DFT results

At the HSE06+D3 level, an isolated sheet of MgBrAt (space group C2/m) (number of layers: 2) shows a calculated direct band gap of 3.736 eV and a hole conductivity effective mass (directional harmonic mean) of 0.421 m_0.